Computed values

W18TiO38 (P3) by r2SCAN+U → incompressibility 233 GPa
Mg2Ni9Ga8 (I4/m) by r2SCAN → mean atomic volume 12.7 Å³/atom